Computed values

Calculations on the neutral V_S defect (site 2 of 4) in ReMo3S8 in Pmm2, no. 25 (periodic cell with 24 atoms) with PBE+D3(BJ) yield a mean outward displacement of first-shell atoms from the defect site of -0.048 Å and a largest displacement magnitude among host-lattice atoms of 0.149 Å.

Calculations on a neutral La vacancy in LaYAl2O6 in R32 (40-atom cell) with GGA-PBEsol yield a mean outward displacement of first-shell atoms from the defect site of 0.075 Å and a largest displacement magnitude among host-lattice atoms of 0.097 Å.

Calculations on a neutral K vacancy in CsKBrI in Pmm2 (under +1% of biaxial strain in the (100) plane (on the ordered crystal's own axes), 32-atom cell) with GGA-PBEsol yield a mean outward displacement of first-shell atoms from the defect site of 0.261 Å and a largest displacement magnitude among host-lattice atoms of 0.849 Å.

Calculations on the neutral V_O defect in ZnMgO2 in P-4m2, no. 115 (periodic cell with 32 atoms) with LDA yield a mean outward displacement of first-shell atoms from the defect site of -0.109 Å and a largest displacement magnitude among host-lattice atoms of 0.252 Å.

Calculations on the neutral Hf_Zr defect (site 1 of 3) in Zr3HfSSe7 in P3m1, no. 156 (periodic cell with 36 atoms) with PBE+D3(BJ) yield a mean outward displacement of first-shell atoms from the defect site of -0.016 Å and a largest displacement magnitude among host-lattice atoms of 0.024 Å.

With PBE+D3(BJ), we obtain for the neutral V_S defect (site 2 of 2) in GeSSe in P3m1, no. 156 (periodic cell with 24 atoms) a mean outward displacement of first-shell atoms from the defect site of 0.088 Å and a largest displacement magnitude among host-lattice atoms of 0.303 Å.

Calculations on the neutral C_B defect (next to 2 B and 1 C) in CsB3C5 in Amm2, no. 38 (periodic cell with 36 atoms) with GGA-PBEsol yield a mean outward displacement of first-shell atoms from the defect site of -0.096 Å and a largest displacement magnitude among host-lattice atoms of 0.191 Å.

With GGA-PBEsol, we obtain for the neutral As_Ge defect in zinc germanium diarsenide in R3m, no. 160 (periodic cell with 28 atoms) a mean outward displacement of first-shell atoms from the defect site of 0.064 Å and a largest displacement magnitude among host-lattice atoms of 0.100 Å.

Calculations on a neutral S vacancy (site 1 of 4) in W3MoS8 in Pmm2 (24-atom cell) with PBE+D3(BJ) yield a mean outward displacement of first-shell atoms from the defect site of -0.043 Å and a largest displacement magnitude among host-lattice atoms of 0.051 Å.

With r²SCAN, we obtain for the neutral V_Ga defect (site 4 of 4) in Ga6SbBi5 in Pmm2, no. 25 (periodic cell with 24 atoms) a mean outward displacement of first-shell atoms from the defect site of -0.342 Å and a largest displacement magnitude among host-lattice atoms of 0.388 Å.

Calculations on the neutral Li_N defect in β-trilithium nitride (periodic cell with 24 atoms) with GGA-PBEsol yield a mean outward displacement of first-shell atoms from the defect site of 0.166 Å and a largest displacement magnitude among host-lattice atoms of 0.180 Å.

Calculations on the neutral V_Ga defect in AlGaP2 in P-4m2, no. 115 (periodic cell with 32 atoms) with GGA-PBE yield a mean outward displacement of first-shell atoms from the defect site of -0.054 Å and a largest displacement magnitude among host-lattice atoms of 0.055 Å.

Calculations on the neutral Ni_Mn defect in Ni6CoMn in P4/mmm, no. 123 (periodic cell with 32 atoms) with GGA-PBE yield a mean outward displacement of first-shell atoms from the defect site of -0.016 Å and a largest displacement magnitude among host-lattice atoms of 0.025 Å.

With GGA-PBEsol, we obtain for the neutral V_Sc defect in GaIn2ScN4 in P3m1, no. 156 (periodic cell with 32 atoms) a mean outward displacement of first-shell atoms from the defect site of 0.209 Å and a largest displacement magnitude among host-lattice atoms of 0.220 Å.

Calculations on the neutral V_O defect (site 3 of 10) in NbTa3O10 in Pm, no. 6 (periodic cell with 28 atoms) with LDA yield a mean outward displacement of first-shell atoms from the defect site of 0.009 Å and a largest displacement magnitude among host-lattice atoms of 0.319 Å.

Calculations on the neutral V_Ni defect (site 4 of 4) in Ni4SiGe3 in Pm, no. 6 (periodic cell with 32 atoms) with GGA-PBEsol yield a mean outward displacement of first-shell atoms from the defect site of -0.041 Å and a largest displacement magnitude among host-lattice atoms of 0.176 Å.

Calculations on the neutral V_F defect (site 2 of 3) in K2Na3F5 in R-3m, no. 166 (periodic cell with 30 atoms) with GGA-PBEsol yield a mean outward displacement of first-shell atoms from the defect site of 0.103 Å and a largest displacement magnitude among host-lattice atoms of 0.120 Å.

Calculations on the neutral V_Mg defect in MgSrSe2 in R-3m, no. 166 (biaxially strained by -1.5% in the (0001) plane ({111} in cubic notation), cell of 28 atoms) with GGA-PBEsol yield a mean outward displacement of first-shell atoms from the defect site of 0.134 Å and a largest displacement magnitude among host-lattice atoms of 0.152 Å.

Calculations on the neutral V_Al defect in Al3GaN4 in P-43m, no. 215 (periodic cell with 32 atoms) with GGA-PBEsol yield a mean outward displacement of first-shell atoms from the defect site of 0.211 Å and a largest displacement magnitude among host-lattice atoms of 0.211 Å.

With GGA-PBE, we obtain for the neutral V_N defect (site 8 of 8) in Ge3Si3N8 in Cc, no. 9 (periodic cell with 28 atoms) a mean outward displacement of first-shell atoms from the defect site of -0.062 Å and a largest displacement magnitude among host-lattice atoms of 0.146 Å.

Calculations on a neutral Cu vacancy in CoCuAl2 in P4/mmm (32-atom cell) with GGA-PBEsol yield a mean outward displacement of first-shell atoms from the defect site of -0.020 Å and a largest displacement magnitude among host-lattice atoms of 0.054 Å.

With GGA-PBEsol, we obtain for a neutral Al vacancy in Al2Au in I4/mcm (24-atom cell) a mean outward displacement of first-shell atoms from the defect site of 0.154 Å and a largest displacement magnitude among host-lattice atoms of 0.612 Å.

Calculations on the neutral V_Ga defect (next to 4 As) in GaIn2PAs2 in P1, no. 1 (periodic cell with 24 atoms) with GGA-PBE yield a mean outward displacement of first-shell atoms from the defect site of -0.160 Å and a largest displacement magnitude among host-lattice atoms of 0.429 Å.

With GGA-PBEsol, we obtain for the neutral V_Al defect in rhombohedral lanthanum aluminium oxide in R-3c, no. 167 (periodic cell with 40 atoms) a mean outward displacement of first-shell atoms from the defect site of 0.090 Å and a largest displacement magnitude among host-lattice atoms of 0.130 Å.